1. Σ9 (111)/(-1-15)[1-10] asymmetric tilt grain boundary in diamond-cubic Si: HSE06 hybrid DFT (remark: from thin grains and few k-points, so it can be tenths of an eV off) computed bandgap 1.38 eV, position of the highest occupied level relative to the bulk valence band edge -0.10 eV, lowest empty level relative to the bottom of the bulk conduction band 0.16 eV
2. Si3N4 [P63/m], β-Si3N4-type structure, in compression along [2-1-10], other stresses relaxed: r2SCAN meta-GGA (remark: the structure may change to another form before the highest stress; on a k-mesh that may miss the band edges) computed E_g under 18.5% compression 2.57 eV, computed E_g under 19% compression 2.52 eV, computed E_g under 20% compression 2.40 eV, computed E_g under 22% compression 2.15 eV, computed E_g under 24% compression 1.89 eV, computed E_g under 25% compression 1.72 eV
3. Σ43 (335)[1-10] symmetric tilt grain boundary in rock-salt MgO: r2SCAN meta-GGA (remark: from thin grains and few k-points, so it can be tenths of an eV off; the two grains' band edges are offset, which narrows the gap) computed bandgap 4.11 eV
4. (411) twin boundary in rutile TiO2: HSE06 hybrid DFT (remark: from thin grains and few k-points, so it can be tenths of an eV off; the two grains' band edges are offset, which narrows the gap; may depend on the cell's size; a lower structure may exist; the boundary is a wide layer) computed bandgap 3.66 eV, position of the highest occupied level relative to the bulk valence band edge -0.26 eV, lowest empty level relative to the bottom of the bulk conduction band 0.10 eV
5. GaN [P63mc], wurtzite structure, in shear on (0001) along [2-1-10], other stresses relaxed: r2SCAN meta-GGA (remark: on a coarse k-mesh that may miss the band edges) band-gap energy at the highest point of the r2SCAN stress–strain curve 1.24 eV
6. GaAs [F-43m], ordered alloy formed by replacing 1 out of every 8 Ga atoms with B, neutral Ga7BAs8 cell of symmetry F-43m, in tension along [111], other stresses relaxed: HSE06 on r²SCAN geometries (remark: on a coarse k-mesh that may miss the band edges) HOMO–LUMO gap at the maximum r2SCAN stress (zero if the dopant introduces carriers) 0.47 eV
7. HfO2 [P21/c], baddeleyite structure, axes a < b < c, β = 100°, in uniaxial strain normal to (010), lateral lattice held: HSE06 on r²SCAN geometries (remark: on a coarse k-mesh that may miss the band edges) band-gap energy at the highest point of the r2SCAN stress–strain curve 5.64 eV
8. TaLiO3 [R3c], LiNbO3-type structure, in tension along [10-1-1], other stresses relaxed: HSE06 on r²SCAN geometries (remark: on a coarse k-mesh that may miss the band edges) band-gap energy at the highest point of the r2SCAN stress–strain curve 5.24 eV
9. C [Fd-3m], under a constant hydrostatic tension of 2 GPa, in tension along [100], other stresses relaxed, stress and strain counted from the hydrostatic state: HSE06 on r²SCAN geometries (remark: on a coarse k-mesh that may miss the band edges) band-gap energy at the highest point of the r2SCAN stress–strain curve 0.91 eV
10. AlN [P63mc], wurtzite structure, in shear on (11-20) along [0001], other stresses relaxed: r2SCAN meta-GGA (remark: on a k-mesh that may miss the band edges) computed band gap at 0% shear strain 4.93 eV, computed band gap at 1.4% shear strain 4.92 eV, computed band gap at 3.5% shear strain 4.87 eV, computed band gap at 7% shear strain 4.74 eV, computed band gap at 10.5% shear strain 4.56 eV, computed band gap at 14% shear strain 4.36 eV
11. SiO2 [P3121], α-quartz structure, in shear on (01-11) along [2-1-10], other stresses relaxed: HSE06 on r²SCAN geometries (remark: the indices depend on the axes' setting, which may be turned 180° about c from the usual one; on a coarse k-mesh that may miss the band edges) band-gap energy at the highest point of the r2SCAN stress–strain curve 7.00 eV
12. InP [F-43m], in tension along [211], other stresses relaxed: HSE06 on r²SCAN geometries (remark: on a coarse k-mesh that may miss the band edges) band-gap energy at the highest point of the r2SCAN stress–strain curve 0.27 eV
13. Σ99 (557)[1-10] symmetric tilt grain boundary in diamond-cubic Ge: r2SCAN meta-GGA (remark: from thin grains and few k-points, so it can be tenths of an eV off; a lower structure may exist; may depend on the cell's size) computed bandgap 0.52 eV
14. CaF2 [Fm-3m], fluorite-type structure, in shear on (001) along [110], other stresses relaxed: r2SCAN meta-GGA (remark: on a k-mesh that may miss the band edges) computed band gap at 0% shear strain 8.04 eV, computed band gap at 1.4% shear strain 8.04 eV, computed band gap at 3.5% shear strain 8.04 eV, computed band gap at 7% shear strain 8.03 eV, computed band gap at 10.5% shear strain 8.02 eV, computed band gap at 14% shear strain 8.00 eV
15. Pd2Si [P-62m], isolated [2-1-10] nanowire with a diameter of 0.58 nm, made, 12 atoms per repeat, as Pd8Si4: PBEsol on rescaled r²SCAN geometries (remark: partly reconstructed from the ideal cut) computed band gap 0.04 eV; vs measured: undoped Pd2Si (P-62m): band gap 0 eV (a metal, no gap)
16. TiSi [Pnma], free-standing 0.59 nm diameter [100] nanowire, 12 atoms per repeat, as Ti6Si6: r2SCAN meta-GGA (remark: partly reconstructed from the ideal cut; magnetic here, unlike the bulk, perhaps spuriously) computed band gap 0.34 eV